First-principles data

compound & space group & theory & result \\
\hline
CrZnP2O7 & P-1 & r²SCAN with spin–orbit coupling & Cr orbital magnetic moment (spin quantization axis along [0 −0.48 1]) -0.032 μB; Cr orbital magnetic moment (spin quantization axis along [0 1 0.08]) -0.011 μB \\
Rh2Ni3Fe3 & Pmmm & r²SCAN with spin–orbit coupling & orbital moment per Rh atom (M ∥ a) 0.050 μB \\
MgCrO3 & Pnma & r²SCAN with spin–orbit coupling & Cr orbital moment for magnetization along the c axis -0.031 μB \\
Al2Rh4FeSc & P4/mmm & r²SCAN with spin–orbit coupling & Fe orbital moment for magnetization along the c axis 0.065 μB; Rh orbital moment for magnetization along the c axis 0.016 μB; orbital moment per Fe atom (M ∥ a) 0.052 μB; orbital moment per Rh atom (M ∥ a) 0.014 μB \\
VMg3Br8 & R-3m & r²SCAN with spin–orbit coupling & V orbital magnetic moment (spin quantization axis along [−0.17 −0.35 1]) -0.006 μB \\
EuRbSb & P4/nmm & r²SCAN with spin–orbit coupling & Sb orbital moment for magnetization along the c axis 0.004 μB; μ_orb of Eu (spins ∥ [110]) -0.057 μB; μ_orb of Sb (spins ∥ [110]) 0.005 μB \\
ordered Hf0.5Ti1.5Fe & P4/mmm & r²SCAN with spin–orbit coupling & Fe orbital moment for magnetization along the c axis 0.027 μB; μ_orb of Fe (spins ∥ [110]) 0.033 μB \\
MnNa6Br6Cl2 & Fm-3m & r²SCAN with spin–orbit coupling & Mn orbital moment for magnetization along the c axis 0.012 μB; orbital moment per Mn atom (M ∥ a) 0.012 μB \\